First-principles data

| crystal | system | theory | remark | result |
|---|---|---|---|---|
| amorphous Ta2O5 with 4.7 OH per nm², carrying the product of O-H* + Ru(acac)3 → O-Ru(acac)2* + Hacac | H2 adsorbed, surface cell area 1.27 nm² | transition-state theory on rev-vdW-DF2//r²SCAN+rVV10 | not checked against measurements; a structure isn't fully relaxed; one patch of a glass that a learned potential made; the slab has a lower form | Arrhenius activation energy of molecular desorption (250 °C) 0.50 eV; log10 of the rate constant of molecular desorption in s⁻¹ (150 °C) 9.3; log10 of the rate constant of molecular desorption in s⁻¹ (250 °C) 10.4; log10 of the rate constant of molecular desorption in s⁻¹ (350 °C) 11.2; log10 of the rate constant of molecular desorption in s⁻¹ (450 °C) 11.7 |
| clean Mo(110) surface | triisobutylaluminium adsorbed on a full inhibitor layer of aniline (bound by aniline → C6H6N* + ½ H2; 2.6 per nm²), surface cell area 1.54 nm² | transition-state theory on rev-vdW-DF2//r²SCAN+rVV10 | not checked against measurements; with estimated vibrations | Arrhenius activation energy of molecular desorption (250 °C) 0.88 eV; log10 of the rate constant of molecular desorption in s⁻¹ (150 °C) 8.9; log10 of the rate constant of molecular desorption in s⁻¹ (250 °C) 10.9; log10 of the rate constant of molecular desorption in s⁻¹ (350 °C) 12.3 |